When BaSi2 (P-3m1) (on the lattice of CaSi2) is calculated with PBEsol, the mean nearest-neighbour (NN) spacing is 2.563 Å and the mean bond length between the Ba site and its 6 nearest neighbours is 3.122 Å.
We ran PBEsol on Si2CGe (P3m1, no. 156) (+0.8% biaxial strain in the (0001) plane) and found that its volume is 15 Å3/atom.
We ran r²SCAN on Ni2CoFe3 (P4/mmm, no. 123) and found that its DOS within ~0.2 eV of E_F is 0.674 states/eV per atom, its spin polarization around the Fermi energy is -57.65 %, its Hill shear modulus is 22.59 GPa, its Young's modulus (Voigt–Reuss–Hill average) is 65.30 GPa, its C11 is 320.7 GPa and its C12 is 94.35 GPa.
We ran AM05 on Nb2LuYO8 (Cm, no. 8) and found that its hole eff. mass (directional harmonic avg.) is 6.404 m_e.
We ran r²SCAN on NiNb3 (Pm-3n, no. 223) and found that its ρ(300 K) is 102 μΩ cm.
We ran PBEsol on Rh (P63/mmc) and found that its DOS within ~0.2 eV of E_F is 1.417 states/eV per atom, its Hill shear modulus is 153.9 GPa, its Young's modulus (Voigt–Reuss–Hill average) is 393.5 GPa, its total energy with respect to the face-centered cubic phase is 20.17 meV atom⁻¹, its Poisson's ratio (Hill) is 0.279 and its aggregate compressional wave velocity V_P is 6.298 km s⁻¹. In the lab, Rh (Fm-3m) shows a shear modulus of 153 GPa, a Young's modulus of 386 GPa (293 K, 99% purity), a Poisson's ratio of 0.27 and a longitudinal speed of sound of 6190 m/s, or 6.19 km/s.
When In2ZnSc (P4/mmm, no. 123) is calculated with PBEsol, the compression modulus is 76 GPa.
When Al4GaN5 (I-4, no. 82) (at 2.5 GPa) is calculated with PBEsol (remark: without LO-TO splitting), the highest optical phonon frequency at Γ is 733 cm-1.